DFT results

* amorphous In2O3, In atom (bonded to 5 O; 3.62 Å from the defect) at interstitial H (charge +1; as a hydroxyl; nearest metals In at 2.5 Å, In at 2.6 Å, In at 2.6 Å, In at 3.0 Å and In at 3.4 Å): DFT-r2SCAN (remark: not checked against measurements; a learned potential made the glass; without the cell's charged background, about 0.2 eV higher per unit of positive charge; with the core hole its sign may differ) initial-state chemical shift of the In 1s binding energy from its mean in the defect-free film -0.15 eV, In 1s binding energy shift without final-state effects, relative to the same atom in the absence of the defect 0.07 eV